Q: What does r²SCAN give for TiRh$_{5}$Ga$_{2}$ (I4/mmm, no. 139)?
A: The unscreened free-carrier plasma energy ħω_p is 3.07 eV, the smallest principal value of unscreened ħω_p is 2.51 eV, the lowest plasmon energy is 20.84 eV, the solar absorptance α$_{s}$ (opaque) is 37 %, the visible transmittance T$_{vis}$ at a film thickness of 10 nm is 11 % and the width of the hyperbolic region is 0.00 eV.

Q: What does r2SCAN+rVV10 give for TiNbSe$_{4}$ (C2/m, no. 12)?
A: The unscreened free-carrier plasma energy ħω_p is 3.38 eV, the smallest principal value of unscreened ħω_p is 1.31 eV, the lowest plasmon energy is 20.32 eV, the solar absorptance α$_{s}$ (opaque) is 58 %, the visible transmittance T$_{vis}$ at a film thickness of 10 nm is 59 % and the width of the hyperbolic region is 0.31 eV.

Task: estimate the r²SCAN result for Hf$_{2}$AuZn$_{2}$ (P4/mbm, no. 127).
Answer: unscreened free-carrier plasma energy ħω_p 3.09 eV, smallest principal value of unscreened ħω_p 2.33 eV, lowest plasmon energy 14.59 eV, solar absorptance α$_{s}$ (opaque) 47 %, visible transmittance T$_{vis}$ at a film thickness of 10 nm 22 % and width of the hyperbolic region 0.00 eV

Task: estimate the r²SCAN result for PdCuAg$_{2}$ (P4/mmm, no. 123).
Answer: unscreened free-carrier plasma energy ħω_p 7.15 eV, smallest principal value of unscreened ħω_p 6.89 eV, plasmonic figure of merit −ε′/ε″ at 633 nm 0.72, solar absorptance α$_{s}$ (opaque) 32 %, visible transmittance T$_{vis}$ at a film thickness of 10 nm 35 % and width of the hyperbolic region 0.00 eV

Q: What does r²SCAN give for ZrPt$_{2}$Al$_{4}$ (Pnma, no. 62)?
A: The unscreened free-carrier plasma energy ħω_p is 3.50 eV, the smallest principal value of unscreened ħω_p is 1.66 eV, the lowest plasmon energy is 18.27 eV, the solar absorptance α$_{s}$ (opaque) is 46 %, the visible transmittance T$_{vis}$ at a film thickness of 10 nm is 24 % and the width of the hyperbolic region is 0.00 eV.

Task: estimate the r²SCAN result for Y$_{3}$MgCu$_{2}$AgIn$_{2}$ (Amm2, no. 38).
Answer: unscreened free-carrier plasma energy ħω_p 3.66 eV, smallest principal value of unscreened ħω_p 2.70 eV, lowest plasmon energy 12.12 eV, plasmonic figure of merit −ε′/ε″ at 633 nm 0.10, solar absorptance α$_{s}$ (opaque) 42 % and visible transmittance T$_{vis}$ at a film thickness of 10 nm 26 %

Q: What does r²SCAN give for Nb$_{2}$VRu$_{5}$ (Pbam, no. 55)?
A: The unscreened free-carrier plasma energy ħω_p is 3.32 eV, the smallest principal value of unscreened ħω_p is 2.80 eV, the lowest plasmon energy is 10.62 eV, the solar absorptance α$_{s}$ (opaque) is 39 %, the visible transmittance T$_{vis}$ at a film thickness of 10 nm is 9 % and the width of the hyperbolic region is 0.00 eV.

Q: What does r²SCAN give for YHfB$_{4}$ (P6/mmm, no. 191)?
A: The unscreened free-carrier plasma energy ħω_p is 5.52 eV, the smallest principal value of unscreened ħω_p is 5.03 eV, the lowest plasmon energy is 19.88 eV, the solar absorptance α$_{s}$ (opaque) is 51 %, the visible transmittance T$_{vis}$ at a film thickness of 10 nm is 34 % and the width of the hyperbolic region is 0.00 eV.

Q: What does r²SCAN give for SrZn$_{2}$InAl (I4mm, no. 107)?
A: The unscreened free-carrier plasma energy ħω_p is 5.93 eV, the smallest principal value of unscreened ħω_p is 5.73 eV, the lowest plasmon energy is 11.52 eV, the plasmonic figure of merit −ε′/ε″ at 633 nm is 0.13, the solar absorptance α$_{s}$ (opaque) is 37 % and the visible transmittance T$_{vis}$ at a film thickness of 10 nm is 23 %.

Q: What does r²SCAN give for Y2AgAu3 (P-3m1)?
A: The unscreened free-carrier plasma energy ħω_p is 4.14 eV, the smallest principal value of unscreened ħω_p is 3.97 eV, the lowest plasmon energy is 11.84 eV, the plasmonic figure of merit −ε′/ε″ at 633 nm is 0.61, the solar absorptance α$_{s}$ (opaque) is 33 % and the visible transmittance T$_{vis}$ at a film thickness of 10 nm is 41 %.

Task: estimate the r²SCAN result for CeIn$_{2}$ (Imma, no. 74).
Answer: unscreened free-carrier plasma energy ħω_p 2.67 eV, smallest principal value of unscreened ħω_p 2.50 eV, lowest plasmon energy 11.85 eV, solar absorptance α$_{s}$ (opaque) 45 %, visible transmittance T$_{vis}$ at a film thickness of 10 nm 21 % and width of the hyperbolic region 0.00 eV

Task: estimate the r²SCAN result for Y$_{3}$Pt$_{4}$Ge$_{2}$ (C2/m, no. 12).
Answer: unscreened free-carrier plasma energy ħω_p 3.80 eV, smallest principal value of unscreened ħω_p 2.89 eV, lowest plasmon energy 14.16 eV, plasmonic figure of merit −ε′/ε″ at 633 nm 0.33, solar absorptance α$_{s}$ (opaque) 42 % and visible transmittance T$_{vis}$ at a film thickness of 10 nm 39 %

Task: estimate the r²SCAN result for ZrRh$_{2}$Pt (P4/mmm, no. 123).
Answer: unscreened free-carrier plasma energy ħω_p 5.62 eV, lowest plasmon energy 12.45 eV, solar absorptance α$_{s}$ (opaque) 41 %, visible transmittance T$_{vis}$ at a film thickness of 10 nm 19 %, width of the hyperbolic region 0.00 eV and average interband contribution to Im(ε) in the 800–2500 nm range 31

Q: What does r²SCAN give for Fe$_{2}$Co$_{2}$Pt$_{3}$ (Cmmm, no. 65)?
A: The unscreened free-carrier plasma energy ħω_p is 5.35 eV, the smallest principal value of unscreened ħω_p is 4.57 eV, the plasmonic figure of merit −ε′/ε″ at 633 nm is 0.15, the solar absorptance α$_{s}$ (opaque) is 35 %, the visible transmittance T$_{vis}$ at a film thickness of 10 nm is 15 % and the width of the hyperbolic region is 0.00 eV.

Task: estimate the r²SCAN result for Y$_{3}$Ni$_{7}$Zn$_{2}$ (R$\bar{3}$m, no. 166).
Answer: unscreened free-carrier plasma energy ħω_p 2.90 eV, smallest principal value of unscreened ħω_p 2.28 eV, lowest plasmon energy 13.20 eV, plasmonic figure of merit −ε′/ε″ at 633 nm 0.41, solar absorptance α$_{s}$ (opaque) 36 % and visible transmittance T$_{vis}$ at a film thickness of 10 nm 25 %

Task: estimate the r²SCAN result for Nb$_{4}$W$_{5}$ (I4/mmm, no. 139).
Answer: unscreened free-carrier plasma energy ħω_p 6.83 eV, smallest principal value of unscreened ħω_p 6.48 eV, lowest plasmon energy 14.64 eV, plasmonic figure of merit −ε′/ε″ at 633 nm 0.16, solar absorptance α$_{s}$ (opaque) 34 % and visible transmittance T$_{vis}$ at a film thickness of 10 nm 19 %

Task: estimate the r²SCAN result for Sc$_{3}$Pt$_{2}$ (R$\bar{3}$, no. 148).
Answer: unscreened free-carrier plasma energy ħω_p 1.82 eV, smallest principal value of unscreened ħω_p 1.76 eV, lowest plasmon energy 11.66 eV, plasmonic figure of merit −ε′/ε″ at 633 nm 0.29, solar absorptance α$_{s}$ (opaque) 43 % and visible transmittance T$_{vis}$ at a film thickness of 10 nm 34 %

Task: estimate the r²SCAN result for Hf$_{2}$TiCu (P4/mmm, no. 123).
Answer: unscreened free-carrier plasma energy ħω_p 3.36 eV, smallest principal value of unscreened ħω_p 2.79 eV, lowest plasmon energy 17.45 eV, plasmonic figure of merit −ε′/ε″ at 633 nm 0.43, solar absorptance α$_{s}$ (opaque) 38 % and visible transmittance T$_{vis}$ at a film thickness of 10 nm 24 %

Q: What does r²SCAN give for YNi$_{2}$Si (P6$_{3}$/mmc, no. 194)?
A: The unscreened free-carrier plasma energy ħω_p is 5.42 eV, the smallest principal value of unscreened ħω_p is 4.12 eV, the lowest plasmon energy is 15.11 eV, the plasmonic figure of merit −ε′/ε″ at 633 nm is 0.20, the solar absorptance α$_{s}$ (opaque) is 40 % and the visible transmittance T$_{vis}$ at a film thickness of 10 nm is 36 %.

Q: What does r²SCAN give for ScFeCo$_{2}$C (P4/mmm, no. 123)?
A: The unscreened free-carrier plasma energy ħω_p is 1.55 eV, the smallest principal value of unscreened ħω_p is 1.10 eV, the lowest plasmon energy is 11.18 eV, the solar absorptance α$_{s}$ (opaque) is 48 %, the visible transmittance T$_{vis}$ at a film thickness of 10 nm is 23 % and the width of the hyperbolic region is 0.00 eV.

Task: estimate the r²SCAN result for LaRuGa (P4/nmm, no. 129).
Answer: unscreened free-carrier plasma energy ħω_p 2.15 eV, smallest principal value of unscreened ħω_p 2.02 eV, lowest plasmon energy 12.64 eV, solar absorptance α$_{s}$ (opaque) 48 %, visible transmittance T$_{vis}$ at a film thickness of 10 nm 22 % and width of the hyperbolic region 0.00 eV

Task: estimate the r²SCAN result for Y$_{2}$Al$_{2}$Ge (Cmcm, no. 63).
Answer: unscreened free-carrier plasma energy ħω_p 3.24 eV, smallest principal value of unscreened ħω_p 2.07 eV, lowest plasmon energy 14.46 eV, solar absorptance α$_{s}$ (opaque) 50 %, visible transmittance T$_{vis}$ at a film thickness of 10 nm 26 % and width of the hyperbolic region 0.00 eV

Task: estimate the r²SCAN result for HoRuGa3 (Pm-3m).
Answer: unscreened free-carrier plasma energy ħω_p 3.59 eV, lowest plasmon energy 16.91 eV, solar absorptance α$_{s}$ (opaque) 46 %, visible transmittance T$_{vis}$ at a film thickness of 10 nm 20 % and average interband contribution to Im(ε) in the 800–2500 nm range 22

Q: What does r²SCAN give for CuIn$_{5}$ (I4/mcm, no. 140)?
A: The unscreened free-carrier plasma energy ħω_p is 6.40 eV, the smallest principal value of unscreened ħω_p is 5.66 eV, the lowest plasmon energy is 11.58 eV, the plasmonic figure of merit −ε′/ε″ at 633 nm is 1.7, the solar absorptance α$_{s}$ (opaque) is 15 % and the visible transmittance T$_{vis}$ at a film thickness of 10 nm is 14 %.

Q: What does r²SCAN give for SrPt$_{2}$Zn$_{2}$ (I4/mmm, no. 139)?
A: The unscreened free-carrier plasma energy ħω_p is 4.98 eV, the lowest plasmon energy is 11.25 eV, the solar absorptance α$_{s}$ (opaque) is 42 %, the visible transmittance T$_{vis}$ at a film thickness of 10 nm is 28 %, the width of the hyperbolic region is 0.00 eV and the average interband contribution to Im(ε) in the 800–2500 nm range is 24.

Task: estimate the r²SCAN result for GdIr$_{2}$Si$_{2}$ (P4/nmm, no. 129).
Answer: unscreened free-carrier plasma energy ħω_p 3.85 eV, smallest principal value of unscreened ħω_p 2.19 eV, lowest plasmon energy 19.52 eV, plasmonic figure of merit −ε′/ε″ at 633 nm 0.09, solar absorptance α$_{s}$ (opaque) 45 % and visible transmittance T$_{vis}$ at a film thickness of 10 nm 31 %

Task: estimate the r²SCAN result for Sc$_{5}$MgRh$_{6}$ (Immm, no. 71).
Answer: unscreened free-carrier plasma energy ħω_p 4.41 eV, smallest principal value of unscreened ħω_p 4.24 eV, lowest plasmon energy 10.91 eV, plasmonic figure of merit −ε′/ε″ at 633 nm 0.61, solar absorptance α$_{s}$ (opaque) 40 % and visible transmittance T$_{vis}$ at a film thickness of 10 nm 42 %

Task: estimate the r²SCAN result for Sc2ZrNi3Al3 (Amm2).
Answer: unscreened free-carrier plasma energy ħω_p 3.80 eV, smallest principal value of unscreened ħω_p 2.83 eV, lowest plasmon energy 15.68 eV, solar absorptance α$_{s}$ (opaque) 42 %, visible transmittance T$_{vis}$ at a film thickness of 10 nm 18 % and width of the hyperbolic region 0.00 eV

Task: estimate the r²SCAN result for ScVMn$_{4}$ (R3m, no. 160).
Answer: unscreened free-carrier plasma energy ħω_p 3.04 eV, lowest plasmon energy 14.81 eV, solar absorptance α$_{s}$ (opaque) 44 %, visible transmittance T$_{vis}$ at a film thickness of 10 nm 20 %, width of the hyperbolic region 0.00 eV and average interband contribution to Im(ε) in the 800–2500 nm range 29

Q: What does r²SCAN give for Sc2Pt2Sn (P4/mbm)?
A: The unscreened free-carrier plasma energy ħω_p is 4.73 eV, the smallest principal value of unscreened ħω_p is 3.66 eV, the lowest plasmon energy is 13.29 eV, the plasmonic figure of merit −ε′/ε″ at 633 nm is 0.13, the solar absorptance α$_{s}$ (opaque) is 38 % and the visible transmittance T$_{vis}$ at a film thickness of 10 nm is 25 %.

Q: What does r²SCAN give for Th$_{2}$RuB$_{10}$ (Pbam, no. 55)?
A: The unscreened free-carrier plasma energy ħω_p is 3.23 eV, the smallest principal value of unscreened ħω_p is 2.79 eV, the lowest plasmon energy is 18.07 eV, the solar absorptance α$_{s}$ (opaque) is 54 %, the visible transmittance T$_{vis}$ at a film thickness of 10 nm is 40 % and the width of the hyperbolic region is 0.00 eV.

Q: What does r²SCAN give for V$_{2}$Mn$_{2}$Ga (I4mm, no. 107)?
A: The unscreened free-carrier plasma energy ħω_p is 3.13 eV, the smallest principal value of unscreened ħω_p is 0.77 eV, the lowest plasmon energy is 15.72 eV, the solar absorptance α$_{s}$ (opaque) is 48 %, the visible transmittance T$_{vis}$ at a film thickness of 10 nm is 18 % and the width of the hyperbolic region is 0.23 eV.